DFT results

crystal & symmetry & functional & remark & energy of mixing from Pb3SnS4 and Pb3SnTe4 in the P4/mmm structure [meV/atom] \\
\hline
tetragonal SnPb₃TeS₃ & P4/mmm, tetragonal & LDA (VWN) & doubtful: it includes the strain energy of another functional's geometry & 38.12 \\